Simulation summary

## KNaGeO3 [Pna21]
r²SCAN results
a-axis hole effective mass: 2.8 m_e
effective hole mass parallel to b: 11 m_e
hole effective mass along the c axis: 43 m_e

## C₁₀H₁₂N₆O₂ [P2₁/c, No. 14]
r2SCAN+rVV10 results
a-axis hole effective mass: 1.5 m_e
effective hole mass parallel to b: 16 m_e
out-of-plane hole effective mass (⊥ ab): 39 m_e

## O₁₂P₃Ti₂Tl [R-3c, No. 167]
r²SCAN results
hole effective mass m_h* in the (001) plane: 2.5 m_e
hole effective mass along the c axis: 2.2 m_e

## CsCuPuS₃ [Cmcm, No. 63]
r2SCAN+rVV10 results
hole effective mass along the c axis: 0.97 m_e
a-axis hole effective mass: 5.5 m_e
effective hole mass parallel to b: 22 m_e

## C₇H₆Cu₂I₂N₂ [P2₁/c, No. 14]
r2SCAN+rVV10 results
effective hole mass parallel to b: 0.48 m_e

## CaF₈Ra₃ [I4/mmm, No. 139]
r²SCAN results
hole effective mass m_h* in the (001) plane: 4.9 m_e
hole effective mass along the c axis: 3.5 m_e

## Ge₂K₂Na₄O₇ [P2₁, No. 4]
r²SCAN results
m*_h (3° off [101]): 15 m_e

## O₁₂P₂SZr₂ [Cc, No. 9]
r²SCAN results
hole effective mass along the c axis: 2.3 m_e
effective hole mass parallel to b: 17 m_e

## C₂₄H₁₂Cl₄O₈S₈ [C2/m, No. 12]
r2SCAN+rVV10 results
effective hole mass parallel to b: 23 m_e
m_h at 6° to the (100) plane normal: 24 m_e

## Cd₂O₇P₂ [P-1, No. 2]
r²SCAN results
m*_h (6° off [110]): 1.7 m_e
m*_h (6° off [1−10]): 3.1 m_e
effective hole mass along a direction tilted 3° from the normal to the a–b plane: 14 m_e

## CaB₅O₈(OH)·H₂O [P2₁/c, No. 14]
r2SCAN+rVV10 results
m* of holes at 17° from the c-axis: 4.5 m_e
effective hole mass parallel to b: 6.6 m_e
m_h at 17° to the (100) plane normal: 13 m_e

## La₂N₂Te₂Zr [I4/mmm, No. 139]
r²SCAN results
hole effective mass m_h* in the (001) plane: 0.47 m_e
hole effective mass along the c axis: 0.52 m_e